Simulation summary

β-Ge₃N₄, gold substituting for germanium (AuGe), sublattice concentration 1/18
functional: HSE06
substitution energy: 7.75 eV

In2Au2Sn (P-3m1), Li substituting for Au, 1 in 12
functional: HSE06
remark: doubtful: it includes the strain energy of another functional's geometry
substitution energy: -0.32 eV

Ru6NiAl7 (R-3), Zn substituting for Al (next to 1 Ni and 7 Ru), 1 in 14
functional: r2SCAN+SOC
remark: doubtful: it includes the strain energy of another functional's geometry
substitution energy: 1.71 eV

Hf2Zr3C2N3 (R3m), B substituting for C (next to 3 Hf and 3 Zr), 1 in 8
functional: vdW-DF-cx
remark: doubtful: it includes the strain energy of another functional's geometry
substitution energy: 1.21 eV

ZrCu₇Al₅ (Cm), zinc substituting for aluminum (ZnAl) (next to 5 Al, 8 Cu and 1 Zr), sublattice concentration 1/10
functional: HSE06
substitution energy: 0.53 eV

CuAl2-type Fe₂B, arsenic substituting for iron (AsFe), sublattice concentration 1/16
functional: r2SCAN
substitution energy: 2.69 eV

Ca₂Pt₃CuGa₄ (P-4m2), gold substituting for copper (AuCu), sublattice concentration 1/4
functional: r2SCAN
substitution energy: -0.52 eV

ZrGe2N4 (R3m), Sb substituting for Ge (3-fold site), 1 in 8
functional: r2SCAN
substitution energy: 1.55 eV

CaPt₅Sb (P-1), indium substituting for antimony (InSb), sublattice concentration 1/6
functional: HSE06
substitution energy: 0.35 eV

GeSiN2O (Pc), Cl substituting for O (next to 1 Ge and 1 Si), 1 in 8
functional: HSE06
remark: doubtful: two programs disagree under PBEsol
substitution energy: 5.05 eV

tetragonal Cr₂B, tellurium substituting for boron (TeB), sublattice concentration 1/8
functional: SevenNet-0 (machine-learned potential)
substitution energy: 5.05 eV

NbMo4 (I4/m), Zr substituting for Nb, 1 in 5
functional: r2SCAN
substitution energy: 0.31 eV

Cu₂CdSnTe₄ (I-42m), molybdenum substituting for cadmium (MoCd), sublattice concentration 1/4
functional: PBEsol
substitution energy: 2.46 eV

perovskite LaYO₃, lead substituting for yttrium (PbY), sublattice concentration 1/8
functional: PBEsol
substitution energy: 7.32 eV

SrGaSi (P-6m2), aluminum substituting for gallium (AlGa), sublattice concentration 1/8
functional: MS-B86bl
remark: doubtful: it includes the strain energy of another functional's geometry
substitution energy: 0.14 eV

BaSrSnO₄ (Cmcm), lanthanum substituting for strontium (LaSr), sublattice concentration 1/6
functional: PBEsol
substitution energy: -0.08 eV

YSc7N8 (Pmmm), Al substituting for Sc (site 3 of 4), 1 in 14
functional: r2SCAN+D3(BJ)
substitution energy: 2.73 eV

HfNb₃WC₅ (R3m), zirconium substituting for tungsten (ZrW), sublattice concentration 1/4
functional: PET-OMAD-S (machine-learned potential)
substitution energy: -2.59 eV

GeS₂ (Fdd2), cadmium substituting for germanium (CdGe) (site 1 of 2), sublattice concentration 1/12
functional: rev-vdW-DF2
remark: doubtful: it includes the strain energy of another functional's geometry
substitution energy: 1.29 eV

Cu₃NbSeTe₃ (R3m), bismuth substituting for selenium (BiSe), sublattice concentration 1/4
functional: r2SCAN-L
remark: doubtful: it includes the strain energy of another functional's geometry
substitution energy: 2.23 eV

BiO₂ (Pnna), arsenic substituting for bismuth (AsBi) (site 1 of 2), sublattice concentration 1/16
functional: r2SCAN
substitution energy: 0.70 eV

In5Ga2P5As2 (Cm), Sn substituting for Ga (next to 4 P), 1 in 6
functional: SCAN+rVV10
remark: doubtful: it includes the strain energy of another functional's geometry
substitution energy: 1.03 eV

Ca₃GaO (Pm-3m), cadmium substituting for gallium (CdGa), sublattice concentration 1/8
functional: r2SCAN+SOC
remark: doubtful
substitution energy: 0.63 eV

Zr₆PtSb₂ (P31m), bismuth substituting for antimony (BiSb), sublattice concentration 1/12
functional: HSE06
substitution energy: 0.96 eV